Computed values

[r2SCAN] TiNi3GeSi3 (Pm): electronic DOS in a window of about ±0.2 eV centered on the Fermi energy = 0.499 states/eV per atom
[RPBE] TaWSe4, sheet, on the lattice of TaWS4: electronic DOS in a window of about ±0.2 eV centered on the Fermi energy = 0.642 states/eV per atom
[PBE] NiCu3 (Pm-3m) (remark: doubtful): electronic DOS in a window of about ±0.2 eV centered on the Fermi energy = 0.559 states/eV per atom, avg. Fermi velocity vF = 4.191 10⁵ m/s
[LDA+SOC] NaTl-type NaIn: electronic DOS in a window of about ±0.2 eV centered on the Fermi energy = 0.271 states/eV per atom, avg. Fermi velocity vF = 6.938 10⁵ m/s
[LDA] W3GeSi5 (Cm), [010] axis strained uniaxially by +3% (remark: doubtful): electronic DOS in a window of about ±0.2 eV centered on the Fermi energy = 0.099 states/eV per atom
[r²SCAN+SOC] NbW2SiGe5 (Cm): electronic DOS in a window of about ±0.2 eV centered on the Fermi energy = 0.291 states/eV per atom
[LDA] hcp rhenium (P6_3/mmc), under an applied pressure of 2.5 GPa: electronic DOS in a window of about ±0.2 eV centered on the Fermi energy = 0.829 states/eV per atom, avg. Fermi velocity vF = 5.803 10⁵ m/s
[LAK] Sb2S2Te (I4/mmm) (remark: doubtful): electronic DOS in a window of about ±0.2 eV centered on the Fermi energy = 0.091 states/eV per atom